Calculated properties

HISS predicts that BaSrZrMnO6 in F-43m, cubic (moments aligned ↑↑↓) has a net magnetic moment μ of 0.10 μB per atom.

vdW-DF2 gives BaHfAs2 in P6_3/mmc, hexagonal a density of electronic states g(E) within roughly 0.2 eV on either side of the Fermi level of 0.164 states/eV per atom.

PET-OMAD-S (machine-learned potential) predicts that D024 TiPt3 in P6_3/mmc, hexagonal (+1% (10-10) biaxial strain) has a strain energy of 3.976 meV atom⁻¹ and an average in-plane stress (σ_xx + σ_yy)/2 (tensile > 0) of 4.223 GPa.

WC predicts that CsH (cesium hydride) in Fm-3m, cubic (constrained to the RbH lattice) has a bulk modulus K of 18 GPa. As measured, unstrained CsH (6-coordinated) has a bulk modulus of 8 GPa.

r²SCAN predicts that fcc iron (uniaxially strained by -1% along [110]) has a density of electronic states g(E) within roughly 0.2 eV on either side of the Fermi level of 0.805 states/eV per atom, an average Fermi velocity of 4.546 10⁵ m/s, a spin polarization near E_F of -66.85 %, a maximum spin magnetic moment on a single atom of 2.840 μ_B, a strain energy of -15.73 meV atom⁻¹ and a uniaxial stress σ (positive in tension) of 7.617 GPa. When unstrained Fe (γ, Fm-3m) is measured, the ordered moment is 0.7 μB (for Fe, neutron diffraction).

optPBE-vdW predicts that TaAs (tantalum arsenide) in I4_1md, tetragonal (+2% strain along the [100] axis, no transverse cell relaxation) has a strain energy of 5.504 meV atom⁻¹ and a uniaxial stress σ (positive in tension) of 4.965 GPa.

r²SCAN gives ScCu2Zn in P4/mmm, tetragonal (remark: without LO-TO splitting) an ω_max(Γ) of 225 1/cm.

GGA-PBEsol gives LaAg2O4 in I4_1/a, tetragonal (-1.5% (001) biaxial strain) a calculated electronic band gap of 0.00 eV.